{"formula": "fluorinated monoclinic HfO2(-111), with 18.3 F per nm²", "case": "reaction Hf* + F* + NH3(g) → Hf(NH2)* + HF(g) at a top Hf atom (originally bonded to 6 F; already out on the surface, 6.3 Å from its lattice site), in a rebuilt form of the surface, 1.31 nm² cell", "xc": "r2SCAN+rVV10", "remark": "not checked against measurements; the surface has many rebuilt forms, and lower ones may exist; the surface is metastable, as it has a lower form", "ΔE of ligand uptake [eV]": 0.91}